[B3LYP-D4/C-PCM] third transition state in the aqueous cleavage of the Si-O bond of Si(OSiH3)2(OH)-OSiH3 (a cluster model of SiO2) by water (helped by F⁻), 3 further explicit waters, etchant at 1 mol/L, associative path; at this point: H transfer: Si–O distance to the leaving group = 1.885 Å, unsigned wavenumber of the imaginary mode = 89 cm^-1